r2SCAN run on a-InGaZnO₄ (cooling rate 3 K/ps), Ga atom (bonded to 4 O; 2.90 Å from the defect) at an O vacancy holding one H (charge -1; as H on metal; the missing O was bonded to 2 In, 1 Ga and 1 Zn; nearest metals Zn at 1.7 Å, Ga at 1.7 Å, In at 2.0 Å, In at 2.3 Å and Zn at 3.2 Å) (remark: such values missed their lab check; a learned potential made the glass; it may ionize in a larger cell; metals trap two of the electrons, and in HSE06 such forms are almost never as stable as charge +1) finished: quadrupole coupling C_Q of ⁷¹Ga = -18.4 MHz, field-gradient asymmetry η = 0.54
r2SCAN run on amorphous In-Ga-Zn-O (In:Ga:Zn = 5:1:3), Ga atom (bonded to 4 O; 2.97 Å from the defect) at interstitial H (charge -1; as H on metal; nearest metals Zn at 1.6 Å, Zn at 1.7 Å, Zn at 2.9 Å, In at 2.9 Å and Ga at 3.0 Å) (remark: such values missed their lab check; a learned potential made the glass; usually not the lowest form at this charge) finished: quadrupole coupling C_Q of ⁷¹Ga = 15.4 MHz, field-gradient asymmetry η = 0.83
HSE06 on r²SCAN geometries run on amorphous In-Ga-Zn oxide (In:Ga:Zn = 1:3:2), Ga atom (bonded to 4 O; 3.98 Å from the defect) at interstitial H (charge +1; as a hydroxyl; nearest metals Ga at 2.3 Å, Zn at 2.4 Å, Zn at 2.7 Å, Zn at 2.7 Å and Ga at 3.2 Å) (remark: such values missed their lab check; a learned potential made the glass) finished: quadrupole coupling C_Q of ⁷¹Ga = 31.8 MHz
LAK on r²SCAN geometries run on non-crystalline In-Ga oxide of metal composition In:Ga = 2:1, Ga atom (bonded to 4 O; 1.91 Å from the defect) at an O vacancy holding one H (charge +1; as H on metal; the missing O was bonded to 2 In and 1 Ga; nearest metals Ga at 1.9 Å, In at 2.0 Å, In at 2.1 Å, Ga at 3.4 Å and In at 3.6 Å) (remark: such values missed their lab check; a learned potential made the glass) finished: quadrupole coupling C_Q of ⁷¹Ga = 23.8 MHz
HSE06 on r²SCAN geometries run on a-Ga₂O₃, Ga atom (bonded to 5 O; 3.54 Å from the defect) at interstitial H (charge +1; as a hydroxyl; nearest metals Ga at 2.5 Å, Ga at 2.6 Å, Ga at 2.9 Å, Ga at 3.0 Å and Ga at 3.3 Å) (remark: such values missed their lab check; a learned potential made the glass; the sign means little, as η is near 1) finished: quadrupole coupling C_Q of ⁷¹Ga = -18.1 MHz
r²SCAN with semicore states run on non-crystalline Ga-Zn oxide of metal composition Ga:Zn = 2:1, Ga atom (bonded to 5 O at 1.86 to 1.97 Å), pristine, quenched model 2 (remark: such values missed their lab check; a learned potential made the glass) finished: quadrupole coupling C_Q of ⁷¹Ga = 16.4 MHz
LAK on r²SCAN geometries run on amorphous In-Ga oxide (In:Ga = 1:5), Ga atom (bonded to 4 O; 3.69 Å from the defect) at interstitial H (charge +1; as a hydroxyl; nearest metals Ga at 2.3 Å, Ga at 2.6 Å, Ga at 2.6 Å, Ga at 2.7 Å and Ga at 2.9 Å) (remark: such values missed their lab check; a learned potential made the glass; the sign means little, as η is near 1) finished: quadrupole coupling C_Q of ⁷¹Ga = -13.0 MHz
r2SCAN run on amorphous In-Ga-Zn-O (In:Ga:Zn = 2:2:1), Ga atom (bonded to 4 O; 2.35 Å from the defect) at interstitial H (charge +1; as a hydroxyl; nearest metals Ga at 2.3 Å, Ga at 2.5 Å, Zn at 2.6 Å, In at 2.7 Å and Zn at 3.2 Å) (remark: such values missed their lab check; a learned potential made the glass) finished: quadrupole coupling C_Q of ⁷¹Ga = 9.7 MHz, field-gradient asymmetry η = 0.85
LAK on r²SCAN geometries run on amorphous In-Ga-Zn-O (In:Ga:Zn = 1:1:2), Ga atom (bonded to 4 O at 1.80 to 1.89 Å), pristine, quenched model 2 (remark: such values missed their lab check; a learned potential made the glass) finished: quadrupole coupling C_Q of ⁷¹Ga = -14.0 MHz
r²SCAN with semicore states run on amorphous In-Ga-Zn oxide (In:Ga:Zn = 3:1:2), Ga atom (bonded to 5 O at 1.86 to 2.28 Å), defect-free, quenched sample 2 (remark: such values missed their lab check; a learned potential made the glass) finished: quadrupole coupling C_Q of ⁷¹Ga = -17.8 MHz
HSE06 on r²SCAN geometries run on non-crystalline In-Ga oxide of metal composition In:Ga = 1:1, Ga atom (bonded to 5 O at 1.82 to 2.22 Å), pristine, quenched model 2 (remark: such values missed their lab check; a learned potential made the glass; the sign means little, as η is near 1) finished: quadrupole coupling C_Q of ⁷¹Ga = -24.0 MHz
r2SCAN run on amorphous In-Ga-Zn oxide (In:Ga:Zn = 1:3:6), Ga atom (bonded to 4 O; 2.46 Å from the defect) at an O vacancy holding two H (charge +2; as one H on metal and a hydroxyl; the missing O was bonded to 1 Ga and 3 Zn; nearest metals Ga at 1.7 Å, Zn at 2.0 Å, Zn at 2.1 Å, Zn at 2.4 Å and Ga at 3.3 Å) (remark: such values missed their lab check; a learned potential made the glass; includes a lasting rearrangement of the glass) finished: quadrupole coupling C_Q of ⁷¹Ga = 19.3 MHz, field-gradient asymmetry η = 0.59
r2SCAN run on amorphous In-Ga-Zn-O (In:Ga:Zn = 1:2:1), Ga atom (bonded to 4 O; to 5 O without the defect; 2.38 Å from the defect) at an O vacancy holding two H (charge +2; as one H on metal and a hydroxyl; the missing O was bonded to 1 In, 2 Ga and 1 Zn; nearest metals Zn at 1.8 Å, In at 2.0 Å, Ga at 2.4 Å, Ga at 2.8 Å and Ga at 3.2 Å) (remark: such values missed their lab check; a learned potential made the glass; includes a lasting rearrangement of the glass) finished: quadrupole coupling C_Q of ⁷¹Ga = 22.8 MHz, field-gradient asymmetry η = 0.55
HSE06 on r²SCAN geometries run on amorphous In-Ga-Zn-O (In:Ga:Zn = 1:4:1), Ga atom (bonded to 5 O; to 4 O without the defect; 3.84 Å from the defect) at an O vacancy (charge +2; the missing O was bonded to 3 Ga; nearest metals Ga at 1.8 Å, Ga at 2.1 Å, Ga at 2.3 Å, In at 2.8 Å and Ga at 3.3 Å) (remark: such values missed their lab check; a learned potential made the glass; includes a lasting rearrangement of the glass) finished: quadrupole coupling C_Q of ⁷¹Ga = 20.0 MHz
HSE06 on r²SCAN geometries run on non-crystalline In-Ga oxide of metal composition In:Ga = 3:1, Ga atom (bonded to 5 O; 4.00 Å from the defect) at interstitial H (charge +1; as a hydroxyl; nearest metals Ga at 2.4 Å, In at 2.5 Å, Ga at 2.5 Å, In at 2.6 Å and In at 3.3 Å) (remark: such values missed their lab check; a learned potential made the glass) finished: quadrupole coupling C_Q of ⁷¹Ga = -15.0 MHz
HSE06 on r²SCAN geometries run on amorphous In-Ga-Zn-O (In:Ga:Zn = 4:2:3), Ga atom (bonded to 5 O; 3.96 Å from the defect) at an O vacancy holding two H (charge 0; as two H on metals; the missing O was bonded to 3 In; nearest metals In at 2.0 Å, In at 2.2 Å, In at 2.3 Å, Ga at 3.0 Å and Zn at 3.1 Å) (remark: such values missed their lab check; a learned potential made the glass) finished: quadrupole coupling C_Q of ⁷¹Ga = 12.4 MHz